Computed values

short-circuited Al(111)/wurtzite Al₀.₆₇Sc₀.₃₃N(0001)/Al(111) capacitor, 8 cation planes thick, ordered alloy with zigzag chains of the rarer cation, fcc Al strained to fit the film, abrupt single-domain model, with 1 N added for each outermost cation at its top interface, polarized away from the top interface
functional: r2SCAN+rVV10
remark: the same calculation in HSE06 missed its lab check; an electrode reconstructed
Schottky barrier for electrons Φ_Bn (P away from the contact): 1.52 eV
φ_Bn at the interface where P points from the film into the electrode: 1.02 eV
Φ_p (P pointing away from the interface): 1.62 eV
φ_Bp at the interface where P points from the film into the electrode: 2.12 eV

a shorted capacitor of polar (Pca21) Hf0.5Zr0.5O2 (001) between Ti-ended TiN(111) electrodes, 8 cation planes thick, ordered alloy, rock-salt TiN strained to fit the film, abrupt single-domain model, polarization counted from cubic fluorite
functional: PBEsol on r2SCAN+rVV10 geometries
remark: the same calculation in HSE06 missed its lab check; the film became distorted at an interface
Schottky barrier for electrons Φ_Bn (P away from the contact): 0.70 eV
φ_Bn at the interface where P points from the film into the electrode: 0.44 eV
Φ_p (P pointing away from the interface): 3.31 eV
φ_Bp at the interface where P points from the film into the electrode: 3.57 eV

a shorted capacitor of tetragonal (P4mm) BaTiO3 (001) between Pd(001) electrodes, 16 cation planes thick, ending in TiO2 below and BaO above, fcc Pd strained to fit the film, abrupt single-domain model, polarized toward the top interface, reached by spontaneous reversal from the opposite polarity
functional: r2SCAN+rVV10
remark: the same calculation in HSE06 missed its lab check
Schottky barrier for electrons Φ_Bn (P away from the contact): 0.58 eV
φ_Bn at the interface where P points from the film into the electrode: 0.71 eV
Φ_p (P pointing away from the interface): 1.65 eV
φ_Bp at the interface where P points from the film into the electrode: 1.52 eV

MFM capacitor at V = 0 (film: Pca21 Hf₀.₅Zr₀.₅O₂ (111), both electrodes: Ru (0001)), 6 cation planes thick, ordered alloy, at +2% biaxial strain, hcp Ru strained to fit the film, abrupt single-domain model, polarization counted from cubic fluorite
functional: PBEsol on r2SCAN+rVV10 geometries
remark: the same calculation in HSE06 missed its lab check
Schottky barrier for electrons Φ_Bn (P away from the contact): 1.58 eV
φ_Bn at the interface where P points from the film into the electrode: 1.75 eV
Φ_p (P pointing away from the interface): 2.38 eV
φ_Bp at the interface where P points from the film into the electrode: 2.21 eV

a shorted capacitor of tetragonal (P4mm) BaTiO3 (001) between Rh-ended RhAl(001) electrodes, 16 cation planes thick, ending in TiO2 below and BaO above, CsCl-type RhAl strained to fit the film, abrupt single-domain model, polarized toward the top interface, reached by spontaneous reversal from the opposite polarity
functional: r2SCAN+rVV10
remark: the same calculation in HSE06 missed its lab check; the electrode is strained by up to 5.7%
Schottky barrier for electrons Φ_Bn (P away from the contact): 0.31 eV
φ_Bn at the interface where P points from the film into the electrode: 0.47 eV
Φ_p (P pointing away from the interface): 1.92 eV
φ_Bp at the interface where P points from the film into the electrode: 1.76 eV

a shorted capacitor of tetragonal (P4mm) BaTiO3 (001) between RuO2-ended SrRuO3(001) electrodes, 17 cation planes thick, ending in BaO, cubic perovskite SrRuO3 strained to fit the film, abrupt single-domain model, with Sr in place of all the outermost cations at its top interface, polarized away from the top interface
functional: spin-polarized r2SCAN+rVV10 on geometries relaxed without spin
remark: the same calculation in HSE06 missed its lab check; sensitive to spin
Schottky barrier for electrons Φ_Bn (P away from the contact): 1.01 eV
φ_Bn at the interface where P points from the film into the electrode: 0.28 eV
Φ_p (P pointing away from the interface): 1.19 eV
φ_Bp at the interface where P points from the film into the electrode: 1.92 eV

a shorted capacitor of wurtzite Al0.67Sc0.33N (0001) between Ti(0001) electrodes, 8 cation planes thick, ordered alloy with zigzag chains of the rarer cation, hcp Ti strained to fit the film, single domain
functional: LDA on r2SCAN+rVV10 geometries
remark: the same calculation in HSE06 missed its lab check; an electrode reconstructed; an interface reacted
Schottky barrier for electrons Φ_Bn (P away from the contact): 0.60 eV
φ_Bn at the interface where P points from the film into the electrode: 0.80 eV
Φ_p (P pointing away from the interface): 2.11 eV
φ_Bp at the interface where P points from the film into the electrode: 1.91 eV

MFM capacitor at V = 0 (film: Pca21 Hf₀.₅Zr₀.₅O₂ (001), both electrodes: Mo (110)), 8-cation-plane ordered alloy film, Mo (bcc) strained to match, abrupt contacts, up-polarized single-domain state, P vs. cubic fluorite, top contact with 1/2 added O per terminal cation
functional: RPBE on r2SCAN+rVV10 geometries
remark: the same calculation in HSE06 missed its lab check
Schottky barrier for electrons Φ_Bn (P away from the contact): 1.41 eV
φ_Bn at the interface where P points from the film into the electrode: 1.33 eV
Φ_p (P pointing away from the interface): 2.75 eV
φ_Bp at the interface where P points from the film into the electrode: 2.83 eV

metal-ferroelectric-metal stack of (001)-oriented P4mm PbTiO₃ and Pt(001) electrodes at zero bias, 16 cation planes thick, ending in TiO2 below and PbO above, fcc Pt strained to fit the film, abrupt single-domain model, polarized away from the top interface
functional: PBEsol with a finer k-mesh on r2SCAN+rVV10 geometries
remark: the same calculation in HSE06 missed its lab check; a band edge is near the Fermi level in r2SCAN+rVV10, so carriers may spill into the film
Schottky barrier for electrons Φ_Bn (P away from the contact): 0.98 eV
φ_Bn at the interface where P points from the film into the electrode: -0.01 eV
Φ_p (P pointing away from the interface): 0.67 eV
φ_Bp at the interface where P points from the film into the electrode: 1.66 eV

metal-ferroelectric-metal stack of (001)-oriented P4mm BaTiO₃ and Al(001) electrodes at zero bias, 16 cation planes thick, ending in TiO2 below and BaO above, fcc Al strained to fit the film, abrupt single-domain model, polarized toward the top interface, polarity named as it started
functional: PBEsol with a finer k-mesh on r2SCAN+rVV10 geometries
remark: the same calculation in HSE06 missed its lab check; the film lost most of its polarization as it relaxed; an electrode reconstructed; carriers spilled into the film in r2SCAN+rVV10, so barriers and fields reflect a pinned band edge, not the interface; rough, as the potential in the film isn't linear
Schottky barrier for electrons Φ_Bn (P away from the contact): -0.19 eV
φ_Bn at the interface where P points from the film into the electrode: -0.59 eV
Φ_p (P pointing away from the interface): 1.94 eV
φ_Bp at the interface where P points from the film into the electrode: 2.34 eV

polar orthorhombic HfO₂(001) thin film (space group Pca2_1) with nickel-terminated NiSi₂(001) top and bottom electrodes shorted together, 8 cation layers thick, fluorite-type NiSi₂ strained to match the film, abrupt interfaces, single domain, polarization relative to cubic fluorite
functional: PBEsol with a finer k-mesh on r2SCAN+rVV10 geometries
remark: the same calculation in HSE06 missed its lab check; the electrode is strained by up to 6.7%
Schottky barrier for electrons Φ_Bn (P away from the contact): 2.50 eV
φ_Bn at the interface where P points from the film into the electrode: 2.60 eV
Φ_p (P pointing away from the interface): 1.90 eV
φ_Bp at the interface where P points from the film into the electrode: 1.80 eV

a shorted capacitor of tetragonal (P4mm) PbTiO3 (001) between RuO2-ended SrRuO3(001) electrodes, 9 cation planes thick, ending in PbO, cubic perovskite SrRuO3 strained to fit the film, abrupt single-domain model
functional: RPBE on r2SCAN+rVV10 geometries
remark: the same calculation in HSE06 missed its lab check; the film is so thin that its interfaces distort its middle; a band edge may be pinned at the Fermi level
Schottky barrier for electrons Φ_Bn (P away from the contact): 0.74 eV
φ_Bn at the interface where P points from the film into the electrode: 0.17 eV
Φ_p (P pointing away from the interface): 0.88 eV
φ_Bp at the interface where P points from the film into the electrode: 1.45 eV

a shorted capacitor of polar (Pca21) ZrO2 (001) between W(110) electrodes, 6 cation planes thick, bcc W strained to fit the film, abrupt single-domain model, polarization counted from cubic fluorite
functional: HSE06 band edges on the r2SCAN+rVV10 line-up
remark: this method missed its lab check; the film is so thin that its interfaces distort its middle
Schottky barrier for electrons Φ_Bn (P away from the contact): 1.99 eV
φ_Bn at the interface where P points from the film into the electrode: 2.15 eV
Φ_p (P pointing away from the interface): 3.60 eV
φ_Bp at the interface where P points from the film into the electrode: 3.44 eV

a shorted capacitor of polar (Pca21) Hf0.5Zr0.5O2 (001) between NbN(110) electrodes, 8 cation planes thick, ordered alloy, rock-salt NbN strained to fit the film, abrupt single-domain model, polarization counted from cubic fluorite
functional: LDA on r2SCAN+rVV10 geometries
remark: the same calculation in HSE06 missed its lab check
Schottky barrier for electrons Φ_Bn (P away from the contact): 1.54 eV
φ_Bn at the interface where P points from the film into the electrode: 0.31 eV
Φ_p (P pointing away from the interface): 2.43 eV
φ_Bp at the interface where P points from the film into the electrode: 3.67 eV

shorted capacitor of wurtzite Al0.67Sc0.33N (0001) on Pt(111) and under Ti-ended TiN(111), 8 cation planes thick, ordered alloy with zigzag chains of the rarer cation, fcc Pt and rock-salt TiN strained to fit the film, abrupt single-domain model, polarized away from the top interface
functional: spin-polarized r2SCAN+rVV10 on geometries relaxed without spin
remark: the same calculation in HSE06 missed its lab check; the top electrode is strained by up to 5.6%
Schottky barrier for electrons Φ_Bn (P away from the contact): 0.70 eV
φ_Bn at the interface where P points from the film into the electrode: 2.25 eV
Φ_p (P pointing away from the interface): 2.72 eV
φ_Bp at the interface where P points from the film into the electrode: 1.17 eV

MFM capacitor at V = 0 (film: Pca21 Hf₀.₅Zr₀.₅O₂ (001), both electrodes: W (110)), bcc tungsten constrained to the film's in-plane cell, ordered alloy 8 cationic layers thick, one domain, sharp interfaces, 1/2 surplus oxygen per outer-layer cation on the top-electrode side, polarization defined against cubic fluorite and pointing away from that side
functional: PBEsol on r2SCAN+rVV10 geometries
remark: the same calculation in HSE06 missed its lab check
Schottky barrier for electrons Φ_Bn (P away from the contact): 1.43 eV
φ_Bn at the interface where P points from the film into the electrode: 1.61 eV
Φ_p (P pointing away from the interface): 2.61 eV
φ_Bp at the interface where P points from the film into the electrode: 2.43 eV

NiAl(001)/BaTiO₃(001)/NiAl(001) capacitor (P4mm film, Ni-terminated electrodes) under short-circuit boundary conditions, thickness 17 cation planes, terminated by TiO₂, NiAl in the CsCl structure strained to match the ferroelectric, abrupt junctions, single-domain state
functional: HSE06 band edges on the r2SCAN+rVV10 line-up
remark: this method missed its lab check; carriers spilled into the film in r2SCAN+rVV10, so barriers and fields reflect a pinned band edge, not the interface
Schottky barrier for electrons Φ_Bn (P away from the contact): 0.50 eV
φ_Bn at the interface where P points from the film into the electrode: 0.13 eV
Φ_p (P pointing away from the interface): 2.82 eV
φ_Bp at the interface where P points from the film into the electrode: 3.19 eV

a shorted capacitor of tetragonal (P4mm) PbTiO3 (001) between Ir-ended IrAl(001) electrodes, 17 cation planes thick, ending in TiO2, CsCl-type IrAl strained to fit the film, abrupt single-domain model
functional: HSE06 band edges on the r2SCAN+rVV10 line-up
remark: this method missed its lab check; the electrode is strained by up to 8.3%; carriers spilled into the film in r2SCAN+rVV10, so barriers and fields reflect a pinned band edge, not the interface
Schottky barrier for electrons Φ_Bn (P away from the contact): 1.14 eV
φ_Bn at the interface where P points from the film into the electrode: 0.21 eV
Φ_p (P pointing away from the interface): 1.76 eV
φ_Bp at the interface where P points from the film into the electrode: 2.70 eV

RuAl(001)/PbTiO₃(001)/RuAl(001) capacitor (P4mm film, Ru-terminated electrodes) under short-circuit boundary conditions, thickness 17 cation planes, terminated by TiO₂, RuAl in the CsCl structure strained to match the ferroelectric, abrupt junctions, single-domain state
functional: PBEsol on r2SCAN+rVV10 geometries
remark: the same calculation in HSE06 missed its lab check; the electrode is strained by up to 8.0%; carriers spilled into the film in r2SCAN+rVV10, so barriers and fields reflect a pinned band edge, not the interface
Schottky barrier for electrons Φ_Bn (P away from the contact): 0.48 eV
φ_Bn at the interface where P points from the film into the electrode: -0.28 eV
Φ_p (P pointing away from the interface): 1.18 eV
φ_Bp at the interface where P points from the film into the electrode: 1.94 eV

LaNiO₃(001)/Pca2_1-Hf₀.₅Zr₀.₅O₂(001)/LaNiO₃(001) heterostructure in short circuit with NiO₂ electrode termination at both interfaces, 8 cation planes thick, ordered alloy, cubic perovskite LaNiO3 strained to fit the film, abrupt single-domain model, polarization counted from cubic fluorite
functional: PBEsol with a finer k-mesh on r2SCAN+rVV10 geometries
remark: the same calculation in HSE06 missed its lab check; the electrode is strained by up to 6.2%; an electrode reconstructed; a band edge is near the Fermi level in r2SCAN+rVV10, so carriers may spill into the film
Schottky barrier for electrons Φ_Bn (P away from the contact): 3.98 eV
φ_Bn at the interface where P points from the film into the electrode: 3.75 eV
Φ_p (P pointing away from the interface): 0.06 eV
φ_Bp at the interface where P points from the film into the electrode: 0.29 eV

polar orthorhombic Hf₀.₅Zr₀.₅O₂(001) thin film (space group Pca2_1) with cobalt-terminated CoSi₂(001) top and bottom electrodes shorted together, 8 cation layers thick, ordered alloy, fluorite-type CoSi₂ strained to match the film, abrupt interfaces, single domain, polarization referenced to cubic fluorite
functional: HSE06 band edges on the r2SCAN+rVV10 line-up
remark: this method missed its lab check; the electrode is strained by up to 5.1%
Schottky barrier for electrons Φ_Bn (P away from the contact): 2.01 eV
φ_Bn at the interface where P points from the film into the electrode: 3.19 eV
Φ_p (P pointing away from the interface): 3.78 eV
φ_Bp at the interface where P points from the film into the electrode: 2.60 eV

tetragonal P4mm PbTiO₃(001) slab between two TiN(001) contacts held at the same potential, 16 cation planes thick, ending in TiO2 below and PbO above, rock-salt TiN strained to fit the film, abrupt single-domain model, polarized away from the top interface
functional: LDA on r2SCAN+rVV10 geometries
remark: the same calculation in HSE06 missed its lab check; the electrode is strained by up to 8.1%; sensitive to the k-mesh; carriers spilled into the film in r2SCAN+rVV10, so barriers and fields reflect a pinned band edge, not the interface
Schottky barrier for electrons Φ_Bn (P away from the contact): -0.12 eV
φ_Bn at the interface where P points from the film into the electrode: -0.36 eV
Φ_p (P pointing away from the interface): 1.71 eV
φ_Bp at the interface where P points from the film into the electrode: 1.95 eV

a shorted capacitor of polar (Pca21) Hf0.5Zr0.5O2 (001) between Ir(111) electrodes, 8 cation planes thick, ordered alloy, fcc Ir strained to fit the film, abrupt single-domain model, polarization counted from cubic fluorite
functional: TASK on r2SCAN+rVV10 geometries
remark: the same calculation in HSE06 missed its lab check; the electrode is strained by up to 6.7%
Schottky barrier for electrons Φ_Bn (P away from the contact): 3.32 eV
φ_Bn at the interface where P points from the film into the electrode: 3.47 eV
Φ_p (P pointing away from the interface): 2.04 eV
φ_Bp at the interface where P points from the film into the electrode: 1.90 eV

wurtzite AlN(0001) film sandwiched between Hf-terminated HfN(111) electrodes under short-circuit conditions, MFM stack with abrupt interfaces, single-domain FE of 8 cation layers, rock-salt-phase HfN strained to the FE lattice
functional: RPBE on r2SCAN+rVV10 geometries
remark: the same calculation in HSE06 missed its lab check
Schottky barrier for electrons Φ_Bn (P away from the contact): 0.41 eV
φ_Bn at the interface where P points from the film into the electrode: 1.97 eV
Φ_p (P pointing away from the interface): 3.96 eV
φ_Bp at the interface where P points from the film into the electrode: 2.41 eV